BeAg2SnSe4 (I-4); DFT-PBEsol; second-order elastic constant C13: 51.24 GPa; second-order elastic constant C33: 70.69 GPa; second-order elastic constant C44: 22.99 GPa; ν (Hill average): 0.359; longitudinal wave velocity of the polycrystalline aggregate: 3.836 km s⁻¹; transverse sound velocity v_t of the polycrystalline aggregate: 1.797 km s⁻¹
PtPd₃Te₈ (C2/m); OFR2 (remark: doubtful: it includes the strain energy of another functional's geometry); formation enthalpy: -0.38 eV per atom
Sc₃CoIn₂ (110) surface (P4/mmm), 9.0 Å thick; DFT-r2SCAN; E_vac − E_F: 3.88 eV
Ag2CdGeSe3Te (Cm), (010) surface, 12.6 Å film; r2SCAN+SOC (remark: doubtful: it includes the strain energy of another functional's geometry); specific surface energy: 0.36 J/m^2
LaAt3 (Cmcm), sheet, 2 layers; rVV10; energy of cleavage: 0.33 J/m^2
ScMnSi (100) surface (P4/nmm), 7.5 Å thick; DFT-r2SCAN; DOS near E_F (about ±0.2 eV): 0.605 states/eV per atom; spin polarization near the Fermi level: 17.02 %; largest atomic spin magnetic moment: 3.364 μ_B
Cu2CoSnS4 (I-42m), Pb substituting for Cu, 1 in 8; vdW-DF-cx (remark: doubtful: it includes the strain energy of another functional's geometry); substitution energy: 1.00 eV
W₂AlInO₈ (Cm); DFT-HSE06; formation enthalpy: -2.19 eV per atom
Ca3La2 (R-3m); TM; DOS near E_F (about ±0.4 eV): 1.367 states/eV per atom
SrCaTi₂F₁₂ (R-3m); DFT-PBEsol; conduction-band effective mass: 4.68 m_0
Cd₂HgS₃ (P6₃mc), In(Cd) defect (site 2 of 2), 1 of 12 replaced; DFT-HSE06; computed widest band gap in the vicinity of the Fermi level: 1.090 eV; computed gap between the highest occupied and lowest unoccupied levels: 0.000 eV
monoclinic indium germanate, Pt(Ge) defect, 1 of 6 replaced; MS1 (remark: doubtful: it includes the strain energy of another functional's geometry); substitution energy: 6.21 eV
BaPtBiO6 (P312), neutral Cu interstitial, 27-atom cell; DFT-HSE06; DOS near E_F (about ±0.4 eV): 0.007 states/eV per atom
Ir₃Ni (11-20) surface (P-6m2), 8.1 Å thick; DFT-HSE06 (remark: doubtful: it includes the strain energy of another functional's geometry); specific surface energy: 2.84 J/m^2
AuSe₆Br₂ (P-1), Cl(Br) defect, 1 of 6 replaced; PET-OMAD-S (machine-learned potential) (remark: doubtful: it includes the strain energy of another functional's geometry); substitution energy: -0.05 eV
Ge₂N₂O (Cmc2₁), Re(Ge) defect, doped with 8.33% rhenium; DFT-r2SCAN; net spin magnetisation per cell: 1 μ_B; largest atomic spin magnetic moment: 0.445 μ_B
Mg₄BC (P3m1); DFT-PBEsol; DOS near E_F (about ±0.4 eV): 0.285 states/eV per atom; G_VRH: 43.82 GPa; VRH-averaged elastic modulus E: 109.8 GPa; max. Γ phonon freq. (computed cell): 907.6 cm^-1; ν (Hill average): 0.253; longitudinal wave velocity of the polycrystalline aggregate: 7.671 km s⁻¹
Pd₂PtSn₄ (C2/m); DFT-r2SCAN (remark: doubtful: it includes the strain energy of another functional's geometry); alloy formation enthalpy from the R-3m parent compounds Pt₃Sn₄ and Pd₃Sn₄: 0.617 meV per atom
La₄Cu₈Ge₂SbP₅ (Fmm2); DFT-HSE06; DOS near E_F (about ±0.4 eV): 0.123 states/eV per atom; alloy formation enthalpy from the P-4m2 parent compounds La₂Cu₄GeSb₃ and La₂Cu₄GeP₃: 7.501 meV per atom
MnP-type iron arsenide; PBEsol+DMFT (remark: not the ground state); max. long-lived d moment (PM state): 0.506 μ_B; largest unscreened (instantaneous) d-shell local moment: 1.736 μ_B; quasiparticle mass enhancement: 1.736
Na₂ZnPH (100) surface (P2₁/m), 12.0 Å thick; vdW-DF3-opt1 (remark: doubtful: it includes the strain energy of another functional's geometry); specific surface energy: 0.36 J/m^2
Ti₂MoP₂ (P4/mbm); DFT-PBEsol; second-order elastic constant C33: 284.8 GPa; second-order elastic constant C44: 127.8 GPa; max. Γ phonon freq. (computed cell): 397.4 cm^-1; ν (Hill average): 0.257; longitudinal wave velocity of the polycrystalline aggregate: 7.468 km s⁻¹; transverse sound velocity v_t of the polycrystalline aggregate: 4.270 km s⁻¹
NaAgGaAlO₄ (I-4); DFT-PBEsol; crystallographic density D_x: 4.718 g/cc; mean nearest-neighbour (NN) spacing: 1.922 Å; lattice parameter along the a axis: 4.991 Å; unit cell dimension c: 8.238 Å; average distance between Ag and its 4 nearest neighbours: 2.346 Å; average distance between Na and its 4 nearest neighbours: 2.319 Å
HfCo4Ge6 (I-42m), (100) surface, 9.2 Å film; HSE03; E_vac − E_F: 4.47 eV